First-principles data

Within r2SCAN+rVV10, Ca4BiSbO (I4mm) is found to have a bulk over shear modulus of 1.45, a longitudinal sound speed of 4.53 km/s, a transverse sound speed of 2.72 km/s, a mean sound speed of 3.01 km/s, a Debye temperature of 303 K and a minimum lattice thermal conductivity of 0.64 W/(m K).
RhSmGe (Pnma) was studied in r2SCAN, where its plasma frequency equals 2.99 eV, its rms Fermi velocity equals 3.68 ×10⁵ m/s, its resistivity times mean free path equals 21.1 ×10⁻¹⁶ Ω m², its lowest plasma frequency equals 2.70 eV, its highest plasma frequency equals 3.38 eV and its resistivity times mean free path along best axis equals 15.9 ×10⁻¹⁶ Ω m².
Within r2SCAN, ErTbCF<sub>2</sub> (P3m1) is found to have a distance to the next valence band of 0.00 eV.
Within r2SCAN, Ti4Ga3 (P63/m) is found to have a states at the Fermi level of 0.58 per eV per atom.
Within r2SCAN shifted to the HSE06 gap, Ba<sub>2</sub>GeO<sub>4</sub> (Pna2<sub>1</sub>) is found to have an onset of direct absorption at 1 per μm of 5.98 eV, a calculated onset above band gap of 0.14 eV, an onset of direct absorption at 10 per μm of 6.72 eV, a direct absorption at 589 nm of 0.00 per μm and an efficiency of an ideal solar cell 0.5 μm thick by direct absorption of 0.0 %.
Within r2SCAN+rVV10, Ba4NiRhZn2 (P-6m2) is found to have a mean Bader charge (Ba) of 0.76 e, a mean Bader charge (Ni) of -0.94 e, a mean Bader charge (Rh) of -1.32 e and a mean Bader charge (Zn) of -0.40 e.
Within r2SCAN, Sc2TiIr3 (Cmmm) is found to have a plasma frequency of 5.14 eV, a rms Fermi velocity of 5.48 ×10⁵ m/s, a resistivity times mean free path of 11.0 ×10⁻¹⁶ Ω m², a lowest plasma frequency of 3.42 eV, a highest plasma frequency of 6.08 eV and a resistivity times mean free path along best axis of 7.90 ×10⁻¹⁶ Ω m².
Within r2SCAN, CrB-type TiB is found to have a shear modulus of 203 GPa, a Young's modulus of 463 GPa, a Poisson ratio of 0.14, a density of 4.60 g/cm³, a hydrostatic bulk modulus of 215 GPa and a universal anisotropy index of 0.11. In the lab, TiB (Pnma) shows a Young's modulus of 467 GPa (whisker) and a density of 4.56 g/cm³.
In<sub>5</sub>Ba<sub>5</sub>Si (P-6m2) was studied in r2SCAN, where its shear modulus equals 13.5 GPa, its Young's modulus equals 35.2 GPa, its Poisson ratio equals 0.31, its density equals 5.50 g/cm³, its hydrostatic bulk modulus equals 29.9 GPa and its universal anisotropy index equals 0.27.
The Mössbauer hyperfine parameters of 99Ru in PtRu<sub>2</sub>Sc<sub>8</sub> (Imm2) was studied in r2SCAN, where its isomer shift against Ru metal (Ru) equals 0.19 mm/s, its quadrupole coupling (Ru) equals 0.64 mm/s, its field gradient Vzz (Ru) equals 8.22 ×10²¹ V/m² and its field gradient's asymmetry (Ru) equals 0.21.
CuLa<sub>3</sub>Ge (C2/m) was studied in r2SCAN, where its hydrostatic bulk modulus equals 39.3 GPa.
Within r2SCAN, Ga<sub>2</sub>Pd<sub>7</sub>Zr (I4/mmm) is found to have a plasma frequency of 3.36 eV, a rms Fermi velocity of 4.41 ×10⁵ m/s, a resistivity times mean free path of 23.3 ×10⁻¹⁶ Ω m², a lowest plasma frequency of 2.31 eV, a highest plasma frequency of 3.78 eV and a resistivity times mean free path along best axis of 18.5 ×10⁻¹⁶ Ω m².
KTl2RuCl6 (Pmmn) was studied in r2SCAN+rVV10, where its largest spin moment within a sphere equals 0.71 μB.
Within r2SCAN+rVV10, SbAs (R-3m) is found to have a permittivity at 633 nm (ε1) of 5.1 and a permittivity at 633 nm (ε2) of 34.
Dy3Ir3Ga8 (Immm) was studied in r2SCAN, where its electrons per atom (filled shells, Dy 5d) equals 2.1, its band centre from the Fermi level (filled shells, Dy 5d) equals -2.79 eV, its electrons per atom (filled shells, Ir 5d) equals 8.0, its band centre from the Fermi level (filled shells, Ir 5d) equals -2.92 eV, its electrons per atom (filled shells, Ga 4s) equals 1.0 and its band centre from the Fermi level (filled shells, Ga 4s) equals -7.09 eV.
SnCuLa (P6<sub>3</sub>/mmc) was studied in r2SCAN, where its states at the Fermi level equals 0.17 per eV per atom.
AlNbHf<sub>10</sub>Sb<sub>4</sub> (I422) was studied in r2SCAN, where its plasma frequency equals 2.46 eV, its rms Fermi velocity equals 2.57 ×10⁵ m/s, its resistivity times mean free path equals 21.9 ×10⁻¹⁶ Ω m², its lowest plasma frequency equals 1.92 eV, its highest plasma frequency equals 3.28 eV and its resistivity times mean free path along best axis equals 13.5 ×10⁻¹⁶ Ω m².
Within r2SCAN, MgCa<sub>2</sub>SbN (P4/mmm) is found to have a field gradient Vzz (N) of 3.65 ×10²¹ V/m², a field gradient's asymmetry (N) of 0.00, a quadrupole coupling size (N) of 1.81 MHz and a highest NQR line (N) of 1.35 MHz.
La<sub>6</sub>N<sub>3</sub>S<sub>4</sub>Br (Pnma) was studied in r2SCAN + SOC, where its r2SCAN gap with the coupling equals 1.64 eV.
Within r2SCAN, Ti3Mn2Al (P4/mmm) is found to have a plasma frequency of 3.15 eV, a rms Fermi velocity of 3.71 ×10⁵ m/s, a resistivity times mean free path of 20.0 ×10⁻¹⁶ Ω m², a lowest plasma frequency of 1.88 eV, a highest plasma frequency of 3.62 eV and a resistivity times mean free path along best axis of 15.2 ×10⁻¹⁶ Ω m².
Within r2SCAN, Ca3Y4S8 (C2/m) is found to have a reflectance (450 nm) of 12 %, a reflectance (550 nm) of 8 %, a reflectance (633 nm) of 4 % and a reflectance (650 nm) of 3 %.
BaLaMg2 (Pmm2) was studied in r2SCAN, where its plasma frequency equals 2.71 eV, its rms Fermi velocity equals 3.67 ×10⁵ m/s, its resistivity times mean free path equals 27.5 ×10⁻¹⁶ Ω m², its lowest plasma frequency equals 2.53 eV, its highest plasma frequency equals 2.89 eV and its resistivity times mean free path along best axis equals 25.2 ×10⁻¹⁶ Ω m².
Within r2SCAN, LiUO<sub>5</sub>B (P2<sub>1</sub>/c) is found to have an elastic constant (C44) of 43.6 GPa, an elastic constant (C55) of 27.1 GPa, an elastic constant (C66) of 34.5 GPa, an elastic constant (C15) of 4.1 GPa, an elastic constant (C25) of 4.0 GPa and an elastic constant (C35) of -38.0 GPa.
Cu<sub>3</sub>Na<sub>2</sub>RbAs<sub>2</sub> (R-3m) was studied in r2SCAN shifted to the HSE06 gap, where its refractive index at long wavelengths equals 3.04, its electronic permittivity equals 9.24, its refractive index at 589 nm equals 4.30, its birefringence at long wavelengths equals 0.380, its birefringence at 589 nm equals 1.526 and its onset of direct absorption at 1 per μm equals 1.22 eV.
Within r2SCAN, RhNiSrSb<sub>2</sub> (P4/nmm) is found to have a bulk modulus of 91 GPa.
Within r2SCAN, PdTa<sub>2</sub>Ti (P4mm) is found to have a shear modulus of 55.7 GPa, a Young's modulus of 152 GPa, a Poisson ratio of 0.36, a density of 12.7 g/cm³, a hydrostatic bulk modulus of 183 GPa and a universal anisotropy index of 0.97.
CaPdZnGa2 (I-4m2) was studied in r2SCAN, where its unscreened plasma energy of free electrons equals 6.27 eV, its lowest plasmon equals 12.82 eV, its plasmonic quality −ε1/ε2 at 633 nm equals 1.0, its sunlight absorbed by an opaque piece equals 29 %, its daylight through a 10 nm film equals 40 % and its width of hyperbolic range equals 0.00 eV.
Within r2SCAN, TcK<sub>5</sub>O<sub>6</sub> (C2/m) is found to have a volume of 16.4 Å³ per atom.
Within r2SCAN, Na3TaS4 (Fdd2) is found to have an electrons per atom (filled shells, Ta 5d) of 3.6, an electrons per atom (filled shells, S 3p) of 4.9 and a band centre from the valence band top (filled shells, S 3p) of -1.50 eV.
VNaH<sub>3</sub>BP<sub>2</sub>O<sub>10</sub> (C2/c) was studied in r2SCAN+U, where its electron mass (at 6° from c) equals 35 m_e and its electron mass (along b) equals 42 m_e.
Sr2Pt2Bi (C2/c) was studied in r2SCAN+rVV10, where its states at the Fermi level equals 0.48 per eV per atom.
Zn<sub>2</sub>Ni<sub>3</sub>Ca (P6/mmm) was studied in r2SCAN, where its states at the Fermi level per eV per atom of its element (Ca 3d) equals 0.27, its states at the Fermi level per eV per atom of its element (Ni 3d) equals 0.62 and its states at the Fermi level per eV per atom of its element (Zn 3d) equals 0.013.